Crystal; Symmetry; Functional; Remark; YCuSnS3–YCuSnSe3 mixing energy (Ama2 endmembers as reference) [meV atom⁻¹]
Y2Cu2Sn2Se5S; P1; HSE06; doubtful: it includes the strain energy of another functional's geometry; 5.055